r2SCAN run on Ca₃GaAsO₃ (space group #194) finished: CBM effective mass = 0.21 m0
LDA run on AgBO2 (space group Cc) (remark: doubtful: it includes the strain energy of another functional's geometry) finished: formation energy per atom = -1.66 eV/atom
r2SCAN run on AuIrS2 (space group R-3m), -1% uniaxial strain along [0001] finished: total energy per atom referenced to zero strain = 1.573 meV/atom, σ_uniaxial (tensile > 0) = -2.623 GPa
HSEsol run on As₄Te₃ (space group #166) finished: volume = 24.9 Å3/atom